Compound; Case; Theory; Remark; Quadrupole coupling C_Q of ¹⁷O [MHz]
amorphous phase of InGaZnO₄ (3 K/ps quench); "O atom (bonded to 3 In and 1 Ga; 2.95 Å from the defect) at an O vacancy holding one H (charge -1; as H on metal; the missing O was bonded to 2 Ga and 2 Zn; nearest metals Zn at 1.3 Å, Zn at 1.6 Å, Ga at 2.3 Å, In at 2.8 Å and Ga at 3.2 Å)"; LAK on r2SCAN geometries; "such values missed their lab check; a learned potential made the glass; it may ionize in a larger cell; metals trap two of the electrons, and in HSE06 such forms are almost never as stable as charge +1"; -2.42